According to PBEsol, the (001) surface of FePd5Cu6 in Immm (5.7 Å film) has a mean distance to the nearest neighbour of 2.537 Å, a distance between the film's outermost nuclei of 3.924 Å and a shortest distance between two atoms of 2.497 Å.

At the r²SCAN level, a (110) slab of strontium metavanadate (SrV2O6) in C2/m, no. 12 (10.0 Å film) shows a mean distance to the nearest neighbour of 1.774 Å, a distance between the film's outermost nuclei of 8.809 Å and a shortest distance between two atoms of 1.634 Å.

According to HSE06, the NaO2Cl (010) surface in C2/c, no. 15 (12.9 Å film) has a mean distance to the nearest neighbour of 1.763 Å, a distance between the film's outermost nuclei of 11.16 Å and a shortest distance between two atoms of 1.555 Å.

According to HSE06, the (11-20) surface of MgCd4S3Se2 in R3m (4.2 Å film) has a mean distance to the nearest neighbour of 2.468 Å, a distance between the film's outermost nuclei of 2.771 Å and a shortest distance between two atoms of 2.360 Å.

At the r²SCAN level, the (110) surface of Rh2Pt3 in I4/mmm (7.7 Å film) shows a mean distance to the nearest neighbour of 2.680 Å, a distance between the film's outermost nuclei of 5.703 Å and a shortest distance between two atoms of 2.672 Å.

At the r²SCAN level, the Hf4NiGe4 (110) surface in C2/m, no. 12 (3.5 Å film) shows a mean distance to the nearest neighbour of 2.579 Å, a distance between the film's outermost nuclei of 3.372 Å and a shortest distance between two atoms of 2.426 Å.

At the r²SCAN level, the Pb3S2Se (010) surface in P21/m, no. 11 (12.0 Å film) shows a mean distance to the nearest neighbour of 2.749 Å, a distance between the film's outermost nuclei of 9.080 Å and a shortest distance between two atoms of 2.695 Å.

According to r²SCAN, the (11-20) surface of Sc4Au2AgGa in R-3m (9.5 Å film) has a mean distance to the nearest neighbour of 2.810 Å, a distance between the film's outermost nuclei of 7.366 Å and a shortest distance between two atoms of 2.727 Å.

At the r²SCAN level, the Nb6Mo5Ru (001) surface in Immm, no. 71 (6.8 Å film) shows a mean distance to the nearest neighbour of 2.721 Å, a distance between the film's outermost nuclei of 4.439 Å and a shortest distance between two atoms of 2.694 Å.

At the PBEsol level, the CdSn4Te5 (100) surface in I4, no. 79 (9.8 Å film) shows a mean distance to the nearest neighbour of 2.956 Å, a distance between the film's outermost nuclei of 8.871 Å and a shortest distance between two atoms of 2.901 Å.

According to r²SCAN, the Au4CuGa2 (110) surface in Pbam, no. 55 (10.9 Å film) has a mean distance to the nearest neighbour of 2.591 Å, a distance between the film's outermost nuclei of 9.096 Å and a shortest distance between two atoms of 2.526 Å.

At the r²SCAN level, the Ti4Nb3Pt2 (10-10) surface in P-3m1, no. 164 (7.7 Å film) shows a mean distance to the nearest neighbour of 2.614 Å, a distance between the film's outermost nuclei of 6.245 Å and a shortest distance between two atoms of 2.526 Å.